{"formula": "an isolated pair of neutral Be and Ne atoms", "case": "lowest electronic state found, relative to the separate atoms", "xc": "scalar-relativistic CCSD(T)", "remark": "not checked against measurements", "interaction energy (0.25 Å apart) [eV]": 638.8, "interaction energy (0.3 Å apart) [eV]": 440.2, "interaction energy (0.35 Å apart) [eV]": 323.0, "interaction energy (0.4 Å apart) [eV]": 248.9, "interaction energy (0.45 Å apart) [eV]": 192.6, "interaction energy (0.5 Å apart) [eV]": 145.9}
{"formula": "an isolated pair of neutral Nb and Cs atoms", "case": "lowest electronic state found, relative to the separate atoms", "xc": "scalar-relativistic MP2", "remark": "not checked against measurements", "interaction energy (1.4 Å apart) [eV]": 59.35, "interaction energy (1.5 Å apart) [eV]": 39.80, "interaction energy (1.6 Å apart) [eV]": 26.59, "interaction energy (1.8 Å apart) [eV]": 11.48, "interaction energy (2.6 Å apart) [eV]": -0.308}
{"formula": "two-atom system of uncharged Os and Pb in free space", "case": "ΔE = E_pair − ΣE_atom, lowest electronic state identified", "xc": "scalar-relativistic Hartree-Fock", "remark": "not checked against measurements; lacks spin-orbit coupling, which matters here", "interaction energy (1.2 Å apart) [eV]": 157.0, "interaction energy (1.3 Å apart) [eV]": 104.6, "interaction energy (1.4 Å apart) [eV]": 70.28, "interaction energy (1.5 Å apart) [eV]": 47.68, "interaction energy (1.6 Å apart) [eV]": 31.90, "interaction energy (1.8 Å apart) [eV]": 14.08}
{"formula": "two-atom system of uncharged H and Sc in free space", "case": "ΔE = E_pair − ΣE_atom, lowest electronic state identified", "xc": "scalar-relativistic r2SCAN", "remark": "not checked against measurements", "interaction energy (0.6 Å apart) [eV]": 39.85, "interaction energy (0.7 Å apart) [eV]": 23.79, "interaction energy (0.8 Å apart) [eV]": 14.59, "interaction energy (0.9 Å apart) [eV]": 8.893, "interaction energy (1 Å apart) [eV]": 5.134, "interaction energy (1.1 Å apart) [eV]": 2.551}